We ran r²SCAN+rVV10 on bis(ethylcyclopentadienyl)ruthenium adsorbed on a full inhibitor layer of phenylphosphonic acid (bound by PhPO3H2 → PC6H6O3* + ½ H2; 1.9 per nm²) on Ru(0001) (clean surface) (A = 1.57 nm² per cell) and found that its shortest distance from the molecule's Ru to an inhibitor's H is 2.49 Å, its height of the precursor's Ru above the undisturbed layer's top heavy atom is 2.1 Å and its net Bader charge of the adsorbed molecule is 0.13 e.
We ran rev-vdW-DF2//r²SCAN+rVV10 on triisobutylaluminium adsorbed on a full inhibitor layer of aniline (bound by aniline → C6H6N* + ½ H2; 5.4 per nm²) on bare Cu(111) (1.48 nm² cell) (remark: not checked against measurements) and found that its molecular adsorption energy (negative if bound) is -0.63 eV.
We ran optB88-vdW//r²SCAN+rVV10 on the reaction N-H* + Hf(NMe2)4 → N-Hf(NMe2)3* + HNMe2 (Hf(NMe2)4 = tetrakis(dimethylamido)hafnium) at a full inhibitor layer of (dimethylamino)trimethylsilane (bound by SiMe3(NMe2) + H* → SiC3H9* + C2H7N; 2.5 per nm²), less one molecule per cell, on a-Si2N2O surface with 1.7 NH2 nm⁻², 3.4 OH nm⁻² and 3.4 NH nm⁻² (A = 1.18 nm² per cell) (remark: not checked against measurements; its edge-sharing tetrahedra may be unusually reactive; one patch of a glass that a learned potential made; the slab has a lower form) and found that its transition-state energy (relative to the separated reactants) is 0.25 eV, its activation barrier (from the adsorbed state) is 1.38 eV, its shift of the transition-state energy by the inhibitor (inhibited less uninhibited surface, each at its best site) is 1.46 eV, its reaction energy (from the separated reactants to the adsorbed products) is -0.33 eV and its reaction energy (from the separated reactants to the separated products) is -0.53 eV.
We ran transition-state theory on optB88-vdW//r²SCAN+rVV10 on the reaction Si-H* + MoOCl4 → Si-(MoOCl4·H)* on Si(100)-(2×1) surface with one NH2 and one H per dimer and all NH2 groups aligned on one side of the row (at a gas pressure of 10 Pa, in a 1.18 nm² simulation cell) (remark: r2SCAN+rVV10 missed its lab check on sticking probabilities; an electron probably moves on adsorption; with estimated vibrations) and found that its log10 of the rate constant of the reaction from the adsorbed state in s⁻¹ (250 °C) is 2.5.
We ran transition-state theory on r²SCAN+rVV10 on the reaction [C2H5O]* + MoO2Cl2 → Cl* + [C2H5O]MoO2Cl at a full inhibitor layer of ethanol (bound by EtOH + OH* → C2H5O* + H2O; 3.4 per nm²), less one molecule per cell, on amorphous MoO3 with an OH density of 4.1 nm⁻², as a model of native Mo oxide (at a gas pressure of 10 Pa, in a 1.46 nm² simulation cell) (remark: not checked against measurements; in the adsorbed product the ligand only bridges to the surface; one patch of a glass that a learned potential made; with estimated vibrations) and found that its Arrhenius activation energy of desorption of the gaseous product (400 °C) is 1.03 eV, its log10 of the prefactor of desorption of the gaseous product in s⁻¹ (400 °C) is 19.3 and its log10 of the rate constant of desorption of the gaseous product in s⁻¹ (400 °C) is 11.6.
We ran transition-state theory on HSE06-D3(BJ)//r²SCAN+rVV10 on the reaction O-[C6H11]* + Ru(EtCp)2 → O-Ru(EtCp)* + [C6H11]EtCp (Ru(EtCp)2 = bis(ethylcyclopentadienyl)ruthenium) at a full inhibitor layer of 3-hexyne (bound by hexyne + H* → C6H11*; 2.8 per nm²) on wurtzite CoO(0001) with 5.7 bridging OH per nm² (a model of native cobalt oxide) (at a gas pressure of 10 Pa, in a 1.40 nm² simulation cell) (remark: not checked against measurements; from a constrained structure, not a true saddle; the final products' energy is unknown; with estimated vibrations) and found that its log10 of the net rate per site in s⁻¹, ignoring competing reactions (150 °C) is -76.0, its log10 of the net rate per site in s⁻¹, ignoring competing reactions (250 °C) is -61.7 and its log10 of the net rate per site in s⁻¹, ignoring competing reactions (350 °C) is -52.0.
When W(CO)6 adsorbed on a full inhibitor layer of aniline (bound by aniline → C6H6N* + ½ H2; 2.7 per nm²), less one molecule per cell, on W(110) (clean surface) (A = 1.48 nm² per cell) is calculated with r²SCAN+rVV10 (remark: not checked against measurements), the molecular adsorption energy (negative if bound) is -0.63 eV.
When tricarbonyl(cycloheptatriene)molybdenum adsorbed on a full inhibitor layer of ethanol (bound by EtOH → C2H5O* + ½ H2; 6.7 per nm²) on TiN (100), bare (at a gas pressure of 10 Pa, in a 1.78 nm² simulation cell) is calculated with transition-state theory on rev-vdW-DF2//r²SCAN+rVV10 (remark: not checked against measurements; its electronic state is in doubt; with estimated vibrations), the log10 of the equilibrium fractional coverage by the intact molecule, ignoring reactions (250 °C) is -11.0.